DFT results

In3GaAlSb5 [Cm] by LDA -> heat of formation -0.13 eV per atom
RuB [P-6m2], +1% biaxial strain in the (10-10) plane by r2SCAN -> lowest zone-centre optic mode frequency (negative when imaginary) 513.1 cm-1